crystal; space group; case; theory; remark; result
ordered Hf0.5Zr0.5O2; Cmmm, #65; germanium atom occupying a zirconium lattice site (GeZr); DD-RSH-CAM; -; emission FWHM at 300 K for electron capture in charge state +1 0.78 eV
CdBe2Se3; Fdd2, #43; cadmium vacancy (VCd); r2SCAN with HSE06 band edges; further charges may be stable; emission FWHM at 300 K for electron capture in charge state -1 0.38 eV
SiO2; I-42d, #122; nitrogen atom occupying an oxygen lattice site (NO); r2SCAN with HSE06 band edges; -; emission bandwidth at 300 K for hole capture by a center of charge -1 0.87 eV
AgMg2InS4; I-42m; Ce on Ag's site; r2SCAN with HSE06 band edges; further charges may be stable; emission bandwidth at 300 K for hole capture by a center of charge +1 0.28 eV
Ba2Si3O8; P2_1, #4; nitrogen atom occupying an oxygen lattice site (NO), Wyckoff site 2a, x = 0.5, y = 0.36, z = 0.71; r2SCAN with HSE06 band edges; -; emission FWHM at 300 K for electron capture in charge state 0 0.83 eV
α-Si3N4; P31c; H on N's site, site 2a at 0 0 0.29; r2SCAN with HSE06 band edges; further charges may be stable; emission bandwidth at 300 K for hole capture by a center of charge -1 0.74 eV
Sr6CaZr(BO3)6; R-3; Ho on Ca's site; r2SCAN with HSE06 band edges; further charges may be stable; emission bandwidth at 300 K for hole capture by a center of charge 0 0.79 eV
chalcopyrite ZnGeAs2; I-42d; As on Ge's site; r2SCAN with HSE06 band edges; -; emission bandwidth at 300 K for hole capture by a center of charge 0 0.19 eV
ferroelectric LiTaO3; R3c; Mo on Li's site; DD-RSH-CAM; -; emission FWHM at 300 K for electron capture in charge state +4 0.79 eV
CrVO4-type InPO4; -; interstitial hydrogen (H_{i}); r2SCAN with HSE06 band edges; further charges may be stable; emission bandwidth at 300 K for hole capture by a center of charge 0 0.82 eV
Zn8Se7S; F-43m; interstitial S; HSE06 hybrid DFT; -; emission FWHM at 300 K for electron capture in charge state +1 0.38 eV
2H-WS2; P6_3/mmc, #194; interstitial ruthenium (Ru_{i}); HSE06 hybrid DFT; -; emission FWHM at 300 K for electron capture in charge state +1 0.21 eV
Al4SnO7; Pmn21; Nd on Sn's site; r2SCAN with HSE06 band edges; further charges may be stable; emission bandwidth at 300 K for hole capture by a center of charge 0 0.73 eV
ordered Zr0.75Ti0.25O2; I-42m, #121; nitrogen atom occupying an oxygen lattice site (NO), Wyckoff position 8i (0.22, 0.22, 0.41); r2SCAN with HSE06 band edges; -; emission FWHM at 300 K for electron capture in charge state 0 0.68 eV
TlCuThSe3; Cmcm, #63; thorium on the copper site (ThCu); r2SCAN+rVV10 with HSE06 band edges; -; emission FWHM at 300 K for electron capture in charge state +3 0.33 eV
Sr2MgBiSb; Cmc21; Sb vacancy; r2SCAN+rVV10 with HSE06 band edges; -; emission FWHM at 300 K for electron capture in charge state +2 0.28 eV